DFT (PBEsol) run on W3TeSe5, two-dimensional crystal (remark: doubtful) finished: electron affinity = 3.40 eV